First-principles data

## RuGe2 in Cmce
DFT-PBEsol results
density of states within about 0.4 eV of the Fermi level: 0.595 states/eV per atom